CH2 adsorbed on Si-terminated hexagonal MoSi2(10-11)
functional: optB88-vdW//rev-vdW-DF2
remark: the same calculation in rev-vdW-DF2 missed its lab check
formation energy (against CH4(g) and H2(g)): 0.39 eV

Ta((CH3)3CNH)(NH2) adsorbed on N-terminated ε-TaN(10-11)
functional: optB88-vdW//rev-vdW-DF2
remark: the same calculation in rev-vdW-DF2 missed its lab check
formation energy (against Ta(s), CH4(g), NH3(g) and H2(g)): -0.33 eV